When monoclinic Co₃PtSiGe (Pm) (at the lattice parameters of Co₃NiSiGe) is calculated with revPBE, the density of states within about 0.4 eV of the Fermi level is 0.752 states/eV per atom, the spin polarisation near the Fermi level is -24.78 % and the largest spin moment on one atom is 0.714 μB.
We ran r2SCAN on cubic Ti₂Ni (Fd3̄m) (ε_[001] = +2.4%, uniaxial) and found that its density of states within about 0.4 eV of the Fermi level is 1.309 states/eV per atom.
When Pt7Si4 (Imm2) (at 4 GPa) is calculated with r2SCAN, the density of states within about 0.4 eV of the Fermi level is 0.289 states/eV per atom.
When orthorhombic MnRh₂NiAl₄ (Cmmm) is calculated with PBE, the density of states within about 0.4 eV of the Fermi level is 0.443 states/eV per atom, the spin polarisation near the Fermi level is -27.15 % and the largest spin moment on one atom is 1.182 μB.